Computed values

| Formula | Space group | System | Theory | Remark | Result |
|---|---|---|---|---|---|
| Si$_2$N$_2$O | Cmc2$_1$ | Al–H defect pair (Al$_{\mathrm{Si}}$–H$_{\mathrm{i}}$), charge 0, atom: N with 1 H at 1.03 Å, 2 Si at 1.78 to 1.79 Å and 1 Al at 1.96 Å, 1.0 Å from the defect | r2SCAN | - | ground-state partial charge on nitrogen from Bader analysis -2.04 e; N Bader charge variation ΔQ with respect to the perfect lattice 0.27 e |
| GaN | - | Mg–vacancy defect pair (Mg$_{\mathrm{Ga}}$–V$_{\mathrm{N}}$), charge +2, atom: N with 3 Ga at 1.90 to 1.94 Å and 1 Mg at 1.97 Å, 2.0 Å from the defect | r2SCAN | - | ground-state partial charge on nitrogen from Bader analysis -1.74 e; N Bader charge variation ΔQ with respect to the perfect lattice -0.13 e |
| a-SiO$_2$ with OH coverage of 4.1 nm⁻² | - | N atom (in C16H41HfN4; bonded to 2 C and Hf; N-C 1.46 Å, N-Hf 2.01 Å) of reacted Hf(NEt2)4 (turned into C16H41HfN4 (with H from the slab, on O)), at a coverage of 0.34/nm² | r²SCAN on r²SCAN+rVV10 geometries | one small patch, and a learned potential made the glass; the surface is metastable, as it has a lower form; other products may be lower | Bader effective charge of nitrogen in the ground state -1.30 e; net Bader charge of the core-ionized nitrogen atom, core-hole charge included -1.20 e; extra electrons in the adsorbate's Bader volumes with the core hole relative to the ground state (overestimate of charge transfer) 0.07 |
| hydroxylated monoclinic HfO$_2$($\bar{1}$11) surface (2.3 terminal OH/nm², 2.3 bridging OH/nm²) | - | N atom (in C9H17HfN2O3; bonded to 2 C and Hf, and to Hf of the surface; one of 2 alike) of the adsorbed product of the step O-Hf(C5H5)(NMe2)2* + O3 → O-Hf(NMe2)2(C5H5O3)* (earlier: HfCp(NMe2)3 binds at O-H and loses NMe2 as HNMe2), at a coverage of 0.76/nm² | r²SCAN on r²SCAN+rVV10 geometries | the product may have lower forms | Bader effective charge of nitrogen in the ground state -1.31 e; net Bader charge of the core-ionized nitrogen atom, core-hole charge included -1.21 e; extra electrons in the adsorbate's Bader volumes with the core hole relative to the ground state (overestimate of charge transfer) 0.22 |
| beta-Si3N4 | P63/m | C on Si's site next to O on N's site, charge +1, on the N site with 3 Si at 1.73 Å | r2SCAN | - | average Bader charge of 3 N atoms 1.9 Å from the defect center -1.82 e; average Bader charge of 2 Si atoms 2.5 Å from the defect center 3.12 e; Bader atomic charge at a single N site (distance to defect centre: 2.9 Å) -2.30 e; average Bader charge of 2 Si atoms 2.9 Å from the defect center 3.07 e; average Bader charge of 2 N atoms 3.1 Å from the defect center -2.31 e; average Bader charge of 2 Si atoms 3.2 Å from the defect center 3.08 e |
| H/Ru(0001) (1 ML, fcc hollow) | - | N atom (in C8H25MoN4; bonded to H, 2 C and Mo) of reacted Mo(NMe2)4 (turned into C8H25MoN4 (with H from the slab, on Ru)), at a coverage of 0.99/nm² | r²SCAN on r²SCAN+rVV10 geometries | other products may be lower | Bader effective charge of nitrogen in the ground state -1.21 e; net Bader charge of the core-ionized nitrogen atom, core-hole charge included -1.24 e; extra electrons in the adsorbate's Bader volumes with the core hole relative to the ground state (overestimate of charge transfer) 0.62 |
| wurtzite AlN | P63mc | Mg on Al's site next to interstitial H, charge 0 | r2SCAN | - | Bader atomic charge at a single N site (distance to defect centre: 0.5 Å) -2.09 e; average Bader charge of 3 Al atoms 2.1 Å from the defect center 2.40 e; Bader atomic charge at a single N site (distance to defect centre: 2.9 Å) -2.37 e; average Bader charge of 2 N atoms 3.0 Å from the defect center -2.37 e; average Bader charge of 2 N atoms 3.2 Å from the defect center -2.40 e; Bader atomic charge at a single N site (distance to defect centre: 3.3 Å) -2.39 e |
| a-Al$_2$O$_3$ with OH coverage of 7.2 nm⁻² | - | N atom (bonded to 2 C and Mo) of intact adsorbed Mo(NMe2)4, at a coverage of 0.90/nm² | r²SCAN on r²SCAN+rVV10 geometries | one small patch, and a learned potential made the glass; the surface is metastable, as it has a lower form; at best metastable, as a reacted form is lower | Bader effective charge of nitrogen in the ground state -1.09 e; net Bader charge of the core-ionized nitrogen atom, core-hole charge included -1.13 e; extra electrons in the adsorbate's Bader volumes with the core hole relative to the ground state (overestimate of charge transfer) 0.11 |